Computed values

Q: What does DFT (r2SCAN) give for AuCu3-type ScGa$_{3}$?
A: The formation energy is -0.51 eV/atom.

Q: What does DFT (r2SCAN) give for Na5InCl8 (Cmmm)?
A: The formation energy is -1.91 eV/atom.

Task: estimate the HSE06+D3 result for As$_{4}$S$_{3}$ (Pnma, #62).
Answer: formation energy -0.07 eV/atom

Q: What does r²SCAN+U give for RbNa$_{2}$FeO$_{3}$ (Pnma, #62)?
A: The formation energy is -1.68 eV/atom.

Task: estimate the r²SCANh result for BaSrMgTeO$_{6}$ (F$\bar{4}$3m, #216).
Answer: formation energy -2.53 eV/atom

Q: What does DFT (r2SCAN) give for Co3ZnGa2 (P6/mmm)?
A: The formation energy is -0.07 eV/atom.

Task: estimate the r²SCAN+rVV10 result for NiH$_{6}$C$_{4}$O$_{6}$ (P2$_{1}$/c, #14).
Answer: formation energy -0.85 eV/atom

Task: estimate the OFR2 result for Ni$_{3}$Zn (I4/mmm, #139).
Answer: formation energy -0.12 eV/atom